First-principles data

C on O's site in monoclinic ZrO2 [P21/c] (on the O site with 3 Zr neighbours at a mean 2.09 Å, net spin 1 μB at charge +5 and 0 μB at charge +4, in a metastable form at charge +4) was studied in DD-r²SCAN (remark: it has rearranged away from the named sites; one charge is never the lowest (negative U); such barriers missed their lab check, and real ones can be far lower), where its Eb (Marcus), electron capture, q = +5 equals 0.20 eV.

Substitutional Sb on the Y site (Sb(Y)) in C-type yttrium oxide (6-coordinate Y site, mean Y–O bond length 2.28 Å, spin-only moments 0 μB (charge 0) and 1 μB (charge -1), charge 0 in a higher-lying local minimum) was studied in hybrid DFT (HSE06) (remark: one charge is never the lowest (negative U); the carrier changes its orbital on the way; one vibration describes it poorly; the host also self-traps holes; from an extrapolated curve; such barriers missed their lab check, and real ones can be far lower), where its Marcus-theory energy barrier to hole capture, initial charge -1 equals 0.84 eV.

Within HISS, Ge on Si's site next to Te on Si's site in diamond cubic Si [Fd-3m] (net spin 0 μB at charge +2 and 1 μB at charge +1) (remark: such barriers missed their lab check, and real ones can be far lower) is found to have an Eb (Marcus), electron capture, q = +2 of 1.21 eV.

B on Si's site next to C on Si's site in beta-Si3N4 [P63/m] (net spin 1 μB at charge 0 and 0 μB at charge -1, in a metastable form at charge -1) was studied in DD-r²SCAN (remark: the pair isn't bound at some charges; such barriers missed their lab check, and real ones can be far lower), where its Marcus-theory energy barrier to hole capture, initial charge -1 equals 0.44 eV.

K on Ga's site in β-Ga2O3 [C2/m] (on the Ga site with 6 O neighbours at a mean 2.00 Å, net spin 1 μB at charge +1 and 0 μB at charge 0) was studied in DD-r²SCAN (remark: the same atoms are lower as another defect; the host also self-traps holes; such barriers missed their lab check, and real ones can be far lower), where its Marcus-theory energy barrier to hole capture, initial charge 0 equals 0.06 eV.

Substitutional Cr on the La site (Cr(La)) in hexagonal lanthanum oxide (M_tot = 2 μ_B at q = +1, M_tot = 3 μ_B at q = 0) was studied in DD-r²SCAN (remark: the host also self-traps holes; such barriers missed their lab check, and real ones can be far lower), where its Marcus-theory energy barrier to hole capture, initial charge 0 equals 0.28 eV.

A complex of substitutional Sb on the Si site and a Si monovacancy (Sb(Si)–V(Si)) in zinc-blende SiGe (ordered compound, not a random alloy, M_tot(q = 0) = 1 μB, M_tot(q = -1) = 2 μB) was studied in HISS (remark: the same atoms are lower as another defect; the spin is unsure; such barriers missed their lab check, and real ones can be far lower), where its Eb (Marcus), electron capture, q = 0 equals 0.48 eV.

Within DD-r²SCAN, a complex of substitutional As on the Si site and substitutional Cl on the C site (As(Si)–Cl(C)) in 4H-silicon carbide [No. 186] (Si at the h site, C at the k site, total moment 0 μB for q = +2 and 1 μB for q = +1, metastable geometry for q = +1) (remark: other motions may carry the capture; the carrier moves to other atoms on the way, and a lower barrier may exist; such barriers missed their lab check, and real ones can be far lower) is found to have an Eb (Marcus), electron capture, q = +2 of 0.06 eV.

Within DD-r²SCAN, a complex of substitutional F on the O site and an In monovacancy (F(O)–V(In)) in bixbyite indium oxide [No. 206] (In site with O coordination number 6 and average bond distance 2.19 Å, supercell moment 1 μB for charge -1, 0 μB for charge -2) (remark: one charge is never the lowest (negative U); the host also self-traps holes; such barriers missed their lab check, and real ones can be far lower) is found to have a Marcus-theory energy barrier to hole capture, initial charge -2 of 0.21 eV.

Within DD-r²SCAN, substitutional Rh on the Hf site (Rh(Hf)) in HZO [No. 7] (M_tot = 2 μ_B at q = +1, M_tot = 1 μ_B at q = 0) (remark: the host also self-traps holes; such barriers missed their lab check, and real ones can be far lower) is found to have a Marcus-theory energy barrier to hole capture, initial charge 0 of 0.05 eV.

Within DFT (r2SCAN), La on Al's site next to a vacancy of O in alpha-Al2O3 [R-3c] (net spin 1 μB at charge +3 and 0 μB at charge +2) (remark: one charge would lose its carrier to a band; from an extrapolated curve; such barriers missed their lab check, and real ones can be far lower) is found to have a Marcus-theory energy barrier to hole capture, initial charge +2 of 0.51 eV.

Substitutional Ag on the Zn site (Ag(Zn)) in cubic zinc sulfide (M_tot = 1 μ_B at q = 0, M_tot = 0 μ_B at q = -1) was studied in HISS (remark: such barriers missed their lab check, and real ones can be far lower), where its Marcus-theory energy barrier to hole capture, initial charge -1 equals 0.15 eV.

Within DFT (r2SCAN), substitutional Ru on the In site (Ru(In)) in zinc-blende indium phosphide [No. 216] (M_tot = 0 μ_B at q = +1, M_tot = 1 μ_B at q = 0) (remark: such barriers missed their lab check, and real ones can be far lower) is found to have an Eb (Marcus), electron capture, q = +1 of 0.05 eV, a classical activation energy for hole capture at charge 0, from the CC diagram of 0.53 eV and a Marcus-theory energy barrier to hole capture, initial charge 0 of 0.44 eV.

A complex of an O monovacancy and the H interstitial (V(O)–H(i)) in monoclinic hafnium oxide (O site with Hf coordination number 4 and average bond distance 2.20 Å, supercell moment 0 μB for charge -1, 1 μB for charge -2) was studied in hybrid DFT (HSE06) (remark: from an extrapolated curve; such barriers missed their lab check, and real ones can be far lower), where its Eb (Marcus), electron capture, q = -1 equals 0.07 eV.

The H interstitial (H(i)) in cuprite (cuprous oxide) (net spin moment: 1 μB for charge 0, 0 μB for charge -1, metastable defect configuration for charge 0) was studied in DD-r²SCAN (remark: one vibration describes it poorly; from an extrapolated curve; such barriers missed their lab check, and real ones can be far lower), where its Eb (Marcus), electron capture, q = 0 equals 0.61 eV, its classical activation energy for hole capture at charge -1, from the CC diagram equals 1.79 eV and its Marcus-theory energy barrier to hole capture, initial charge -1 equals 0.45 eV.

Within hybrid DFT (HSE06), substitutional Mn on the Ti site (Mn(Ti)) in rutile (titanium dioxide) (M_tot = 4 μ_B at q = +1, M_tot = 3 μ_B at q = 0) (remark: the same atoms are lower as another defect; depends on the cell's size; from an extrapolated curve; such barriers missed their lab check, and real ones can be far lower) is found to have an Eb (Marcus), electron capture, q = +1 of 0.93 eV.

Ir on Ti's site in tetragonal SrTiO3 [I4/mcm] (net spin 2 μB at charge +1 and 1 μB at charge 0) was studied in HISS (remark: depends on the cell's size; may include a distortion of the host itself; such barriers missed their lab check, and real ones can be far lower), where its Eb (Marcus), electron capture, q = +1 equals 0.31 eV and its Marcus-theory energy barrier to hole capture, initial charge 0 equals 0.25 eV.

Within hybrid DFT (HSE06), a substitutional Ag dopant (Ag(C)) in diamond (carbon) (M_tot = 1 μ_B at q = +2, M_tot = 2 μ_B at q = +1) (remark: the spin is unsure; the carrier changes its orbital on the way; such barriers missed their lab check, and real ones can be far lower) is found to have a Marcus-theory energy barrier to hole capture, initial charge +1 of 0.07 eV.

Within DFT (r2SCAN), a complex of a vacancy and the O interstitial (V(Ge)–O(i)) in α-germanium (M_tot = 0 μ_B at q = 0, M_tot = 1 μ_B at q = -1) (remark: depends on the cell's size; such barriers missed their lab check, and real ones can be far lower) is found to have an Eb (Marcus), electron capture, q = 0 of 0.20 eV and a Marcus-theory energy barrier to hole capture, initial charge -1 of 0.03 eV.

C on As's site next to a vacancy of Ga in zinc-blende GaAs [F-43m] (net spin 1 μB at charge -1 and 2 μB at charge -2, in a metastable form at charge -1) was studied in hybrid DFT (HSE06) (remark: may be a broken-symmetry spin state; the pair isn't bound at some charges; from an extrapolated curve; such barriers missed their lab check, and real ones can be far lower), where its Eb (Marcus), electron capture, q = -1 equals 0.97 eV, its classical activation energy for hole capture at charge -2, from the CC diagram equals 0.08 eV and its Marcus-theory energy barrier to hole capture, initial charge -2 equals 0.04 eV.

A complex of substitutional S on the N site and a Ga monovacancy (S(N)–V(Ga)) in wurtzite gallium nitride (net spin moment: 3 μB for charge +1, 2 μB for charge 0, metastable defect configuration for charge 0) was studied in HISS (remark: the spin is unsure; such barriers missed their lab check, and real ones can be far lower), where its Eb (Marcus), electron capture, q = +1 equals 1.08 eV, its classical activation energy for hole capture at charge 0, from the CC diagram equals 0.35 eV and its Marcus-theory energy barrier to hole capture, initial charge 0 equals 0.29 eV.

Ag on Zn's site next to a vacancy of Zn in wurtzite ZnO [P63mc] (net spin 2 μB at charge +1 and 1 μB at charge 0) was studied in HISS (remark: the spin is unsure; a lower electronic state was found; other motions may carry the capture; such barriers missed their lab check, and real ones can be far lower), where its Eb (Marcus), electron capture, q = +1 equals 0.71 eV.

Within hybrid DFT (HSE06), vanadium (V, which isn't a vacancy) on Al's site in rhombohedral LaAlO3 [R-3c] (net spin 0 μB at charge +2 and 1 μB at charge +1) (remark: the carrier changes its orbital on the way; such barriers missed their lab check, and real ones can be far lower) is found to have an Eb (Marcus), electron capture, q = +2 of 2.33 eV, a classical activation energy for hole capture at charge +1, from the CC diagram of 0.13 eV and a Marcus-theory energy barrier to hole capture, initial charge +1 of 0.11 eV.

Substitutional Ag on the Zn site (Ag(Zn)) in zinc-blende ZnSe [No. 216] (M_tot = 1 μ_B at q = 0, M_tot = 0 μ_B at q = -1) was studied in DFT (r2SCAN) (remark: such barriers missed their lab check, and real ones can be far lower), where its Marcus-theory energy barrier to hole capture, initial charge -1 equals 0.07 eV.